Calculations on N₃TaTi₂ in P31m with PET-OMAD-S (machine-learned potential) yield a B0 of 215 GPa.

Calculations on IrO₁₂Sm₆ in R-3 with GGA-PBEsol (remark: doubtful) yield a largest local spin magnetic moment μ_spin of 4.827 μB.